Simulation summary

DFT (r2SCAN) predicts that NbVN2 (P3m1, no. 156) has a calculated VBM–CBM gap of 0.00 eV. DFT-PBEsol gives the (11-20) surface of InGa2P2Sb (P3m1) (6.1 Å film) a calculated VBM–CBM gap of 0.20 eV.